Calculated properties

Nb3TaC2N2 (I4/mmm) ((001)-plane biaxial strain: -0.5%) was studied in r2SCAN, where its strain normal to the (001) plane equals 0.207 %.